Calculated properties

B2GP-PLYP-D3(BJ)//ωB97X-D3(BJ) predicts that gaseous HfCp⁻ (triplet, anion of: (cyclopentadienyl)hafnium) (remark: spin-contaminated; more diffuse functions might bind the anion more) has a ΔE_elec(singlet − triplet) of 0.06 eV.